Computed values

monoclinic ZrO2 (P21/c), Cl on O's site next to Sc on Zr's site, charge +1, spin 1/2, on the O site with 3 Zr at a mean 2.09 Å, about C1 symmetry, nucleus: Zr with 6 O at 2.03 to 2.28 Å and 1 Cl at 2.54 Å, 4.92 Å from the atom with the most spin / HSE06 (remark: this charge is never the stable one; the isotropic part is numerically unsure by about 3 MHz; the isotropic part lacks core polarization) / isotropic ⁹¹Zr hyperfine coupling a -10.3 MHz